DFT results

1. gas-phase reaction Al(CH2CHCH2)(C2H5)2 → Al(CH2CHCH2)(C2H5) + C2H5: a collision-limit estimate on ωB97M(2)//PBE0-D3(BJ) with Lindemann falloff (remark: not checked against measurements) log10 of an upper bound on the rate constant in s⁻¹ (300 °C, in 100 Pa of N2) -9.1
2. AlN(101̄0), outermost Al atoms each bonded to one NH₂, outermost N atoms each bonded to one H, reaction N-AlEt2* + N2H4 → N-AlEt(NHNH2)* + C2H6 (co-reactant's ligand exchange; following N-H* + AlEt3 → N-AlEt2* + C2H6; the grafted Al is bonded to one N and one NH2 of the surface), 0.93 nm² cell: r2SCAN+rVV10 Bader charge of the reacting Al atom at the transition state 2.47 e, Bader charge of the reacting C atom at the transition state -0.46 e, Bader charge of the reacting N atom at the transition state -1.03 e, Bader charge of the reacting H atom at the transition state 0.41 e
3. AlH(CH₃)₂Cl(a) → Al(CH₃)₂Cl(a) + H(a) on the Al-terminated (001) face of θ-CuAl₂: optB88-vdW//rev-vdW-DF2 (remark: the same calculation in rev-vdW-DF2 missed its lab check; an adsorbate has partly split) activation barrier from the adsorbed reactant 0.46 eV
4. cristobalite-like GeSe₂ in I4̄2d, carbon interstitial defect, with the pure elements as reservoirs: rev-vdW-DF2 with HSE06 band edges (remark: a lower state may be missing; not checked against measurements) formation energy with Fermi level in mid gap 2.76 eV, most stable charge with Fermi level in mid gap 0.00 e